{"compound": "cesium lithium gold fluoride Cs2LiAuF6", "space_group": "I4/mmm, No. 139", "method": "r2SCAN+D3(BJ)", "static dielectric constant ε0": 10.4}